intermetallic Ag2CuSn (space group P21/m), (010)-oriented surface, 4.5 Å thick layer; GGA-PBEsol; average distance from each atom to its closest neighbor: 2.707 Å; distance between the top and bottom atomic planes of the slab: 2.449 Å; min. internuclear distance: 2.612 Å
cobalt nickel ruthenium silicide Co2NiRuSi8 (space group Pmm2); GGA-PBE; average distance between Ru and its 8 nearest neighbours: 2.438 Å
cadmium zinc oxide CdZnO2 (space group P3m1), neutral cadmium vacancy, 36-atom supercell, referenced to the pure elements; SevenNet-0 (machine-learned potential); E_f: 4.13 eV
Sn3Ge3N8 (space group P-6), neutral tin vacancy, 28-atom supercell; GGA-PBE (remark: doubtful); maximum local spin moment: 0.566 μ_B
yttrium aluminum oxide Y3AlO6 (space group R3), aluminum-site zinc, 1/4 substitution; GGA-PBEsol; a: 5.542 Å; c: 14.28 Å; average distance from the dopant site to its 6 nearest neighbors: 2.089 Å; relative change in mean atomic volume: 1.608 %
ZrGeSi4N8 (space group Pm); GGA-PBE; density ρ: 3.831 g/cc; average distance from each atom to its closest neighbor: 1.772 Å; a: 7.922 Å; length of lattice vector b: 3.030 Å; c: 7.957 Å; cell angle beta (conventional cell): 118.2 °
tungsten molybdenum silicide WMoSi4 (space group C2/m), (100)-oriented surface, 15.6 Å thick layer; GGA-PBEsol; surface energy σ: 2.73 J m⁻²
osmium ruthenium boride OsRu3B8 (space group Amm2), neutral interstitial nitrogen atom, 36-atom supercell; DFT-LDA; maximum host-atom displacement: 0.495 Å
Pb2SeTe (space group P-1), (001)-oriented surface, 14.5 Å thick layer; r2SCAN meta-GGA; average distance from each atom to its closest neighbor: 2.994 Å; distance between the top and bottom atomic planes of the slab: 13.74 Å; min. internuclear distance: 2.868 Å
SiSn (space group Imm2), (010)-oriented surface, 8.4 Å film with H-terminated surfaces; DFT-LDA; nucleus-to-nucleus film thickness excluding hydrogen atoms: 6.296 Å; smallest separation between two non-hydrogen atoms: 2.409 Å
strontium hafnium titanium oxide Sr2HfTiO6 (space group I4/m); GGA-PBEsol (remark: doubtful); m_h* (harmonic average over directions): 2.024 m_0
γ-GaSe (space group R3m), isolated sheet, number of layers: 4; PET-OMAD-S+D3(BJ) (machine-learned potential); energy of cleavage: 0.48 J m⁻²